Calculated properties

## MgBe₂Zn₂Te₅ (R3m)
DFT (PBEsol) results
static permittivity: 9.7

## TlIn4I5 (Immm)
DFT (r2SCAN) results
energy of formation: -0.67 eV/atom

## CaTlInCl₄ (Cm)
PET-OMAD-S (machine-learned potential) results
energy of formation: -1.54 eV/atom

## SrLu2S2H4 (I4/mmm)
SevenNet-0 (machine-learned potential) results
shear modulus (Hill average): 40.88 GPa
Young's modulus (Hill average): 105.8 GPa
elastic constant C11: 159.5 GPa
elastic constant C12: 45.24 GPa
elastic constant C13: 64.09 GPa
elastic constant C33: 108.4 GPa

## NaSc2BiO6 (R3)
optPBE-vdW results
remark: without LO-TO splitting
top optical phonon: 630 cm-1

## Cd₄MgS₄Se (R3m), +2.4% biaxial strain in the (11-20) plane
DFT (PBEsol) results
energy relative to the unstrained cell: 7.858 meV/atom
mean in-plane stress, positive in tension: 2.114 GPa

## Ga3AlN3As (R3m)
DFT (r2SCAN) results
density: 5.388 g/cm³
mean distance to the nearest neighbour: 2.015 Å
lattice constant a: 6.730 Å
lattice constant c: 8.323 Å
mean distance from the As site to its 4 nearest neighbours: 2.267 Å

## CaSn₂Bi (P4/mmm)
DFT (PBEsol) results
density of states within about 0.2 eV of the Fermi level: 0.533 states/eV per atom

## YSc3In2N6 (P3m1), +1.5% biaxial strain in the (10-10) plane
r²SCAN-L results
energy relative to the unstrained cell: 6.339 meV/atom
mean in-plane stress, positive in tension: 5.737 GPa

## LiVTe₂ (P6₃/mmc), +2% biaxial strain in the (0001) plane
PET-OMAD-S (machine-learned potential) results
energy relative to the unstrained cell: 6.032 meV/atom
mean in-plane stress, positive in tension: 2.321 GPa

## In₂SiGeS₆ (Cm)
SG4 results
remark: doubtful: it includes the strain energy of another functional's geometry
energy of mixing from InGeS3 and InSiS3 in the C2/m structure: 1.026 meV/atom

## TaTiW (Imma)
DFT (PBEsol) results
energy of formation: -0.01 eV/atom